When Cl substituting for F in Rb2ZrF6 (P-3m1) (1 in 18) is calculated with r²SCAN, the substitution energy E<sub>sub</sub> is 2.38 eV.
When Y<sub>6</sub>P<sub>2</sub>As<sub>3</sub>Sb (C2/m, monoclinic) is calculated with r²SCAN, the crystallographic density D<sub>x</sub> is 5.223 g/cm3, the mean nearest-neighbour (NN) spacing is 2.862 Å, the cell length a is 18.00 Å, the b-axis lattice constant is 4.126 Å, the lattice parameter c is 8.282 Å and the conventional unit cell angle β is 103.2 deg.
When a neutral vacant lanthanum site (Va<sub>La</sub>) (8-fold site) in ordered Mg<sub>0.75</sub>Zn<sub>0.25</sub>La (P4/mmm, tetragonal) (32 atoms per supercell, pure elements as reference) is calculated with LDA (remark: doubtful: it includes the strain energy of another functional's geometry), the E<sub>f</sub> is 1.79 eV.
We ran vdW-DF3-opt2 on Na<sub>2</sub>CdSiSe<sub>4</sub> (I-42m, tetragonal) (remark: doubtful: it includes the strain energy of another functional's geometry) and found that its formation energy from the elements is -0.79 eV per atom.
When TiNbWAl (F-43m) is calculated with PET-OMat-S (machine-learned potential), the lowest optical phonon frequency at Γ (imaginary shown as negative) is 151.1 cm⁻¹.
When a nanosheet of TaTe<sub>2</sub> (R3m, rhombohedral) (3 monolayers) is calculated with LDA, the vacuum work function is 5.27 eV.
We ran r²SCAN on ordered Hg<sub>0.25</sub>Zn<sub>0.75</sub>S<sub>0.75</sub>Se<sub>0.25</sub> (R3m, rhombohedral) and found that its calculated energy band gap is 1.18 eV.
When CaIrSn (P-62m, hexagonal) is calculated with MS0, the DOS near E<sub>F</sub> (about ±0.2 eV) is 0.482 states/eV per atom.
We ran PBEsol on the trigonal BiF<sub>3</sub> (0001) surface (slab thickness = 7.2 Å) and found that its surface energy per unit area is 0.34 J/m².
We ran HISS on a neutral iron-on-indium antisite defect (Fe<sub>In</sub>) in FeIn<sub>2</sub>O<sub>4</sub> (I4<sub>1</sub>/amd, tetragonal) (supercell of 28 atoms) and found that its total spin magnetic moment of the cell is 21 Bohr magnetons and its highest spin moment of any atom is 4.297 Bohr magnetons.
We ran r2SCAN+D3(BJ) on titanium replacing scandium (Ti<sub>Sc</sub>) (site 2 of 3) in Sc<sub>5</sub>Si<sub>6</sub> (P2/m, monoclinic) (1-in-20 replacement) and found that its substitution energy E<sub>sub</sub> is 0.42 eV.
We ran SOGGA on the Fe<sub>5</sub>Sn (10-10) surface (P-3m1, trigonal) (slab thickness = 14.2 Å) and found that its magnetization M is 2.05 μB/atom.
We ran r²SCAN on a neutral Al vacancy (next to 9 Al and 3 Zn) in Zn2Ga3Al6 (R-3m) (44-atom cell) and found that its DOS near E<sub>F</sub> (about ±0.4 eV) is 0.354 states/eV per atom.
When the HgGa<sub>2</sub>Se<sub>2</sub> (010) surface (C2/m, monoclinic) (slab thickness = 5.6 Å) is calculated with TM (remark: doubtful: it includes the strain energy of another functional's geometry), the surface energy per unit area is 0.58 J/m².
When the PdAg<sub>3</sub> (100) surface (Pmmn, orthorhombic) (slab thickness = 9.3 Å) is calculated with HSE06 (remark: doubtful: it includes the strain energy of another functional's geometry), the surface energy per unit area is 0.89 J/m².
We ran HSE06 on ordered Hg<sub>0.2</sub>Zn<sub>0.8</sub>S<sub>0.8</sub>Se<sub>0.2</sub> (Imm2, orthorhombic) and found that its calculated lowest direct band-gap energy E<sub>dir</sub> is 2.171 eV.
We ran PBEsol on niobium replacing vanadium (Nb<sub>V</sub>) in MgV<sub>2</sub>O<sub>4</sub> (I4<sub>1</sub>/amd, tetragonal) (1-in-8 replacement) and found that its substitution energy E<sub>sub</sub> is 0.10 eV.
When a neutral vacant palladium site (Va<sub>Pd</sub>) in SrPd<sub>2</sub>In (R-3m, rhombohedral) (32 atoms per supercell, pure elements as reference) is calculated with PBEsol (remark: doubtful), the E<sub>f</sub> is 1.00 eV.
When a sheet of CdPSe2S (C2/m) (2 layers) is calculated with r2SCAN+D3(BJ)-ATM, the electron effective mass is 0.21 m0.
When Al substituting for Sn (site 2 of 2) in ZrNbSn2S8 (Pm) (1 in 8) is calculated with rVV10, the DOS near E<sub>F</sub> (about ±0.4 eV) is 0.215 states/eV per atom.
We ran vdW-DF3-opt1 on Hf<sub>2</sub>Zr<sub>6</sub>ON (Fm-3m, cubic) and found that its DOS near E<sub>F</sub> (about ±0.4 eV) is 0.817 states/eV per atom and its mixing energy relative to HfZr<sub>3</sub>O and HfZr<sub>3</sub>N in the Pm-3m structure is -10.67 meV/atom.
When the Au<sub>3</sub>Sb<sub>2</sub> (11-20) surface (P-3m1, trigonal) (slab thickness = 9.9 Å) is calculated with PBEsol, the surface energy per unit area is 0.61 J/m².
We ran SevenNet-l3i5 (machine-learned potential) on a neutral N vacancy (site 3 of 6) in InGa2Al5N8 (Pmm2) (32-atom cell, from the pure elements) and found that its E<sub>f</sub> is 2.97 eV.
When Re_Ru in Ca2LaRuO6 (#148) (substituted fraction x = 1/4) is calculated with PBEsol (remark: doubtful: two programs disagree under PBEsol), the substitution energy E<sub>sub</sub> is -2.20 eV.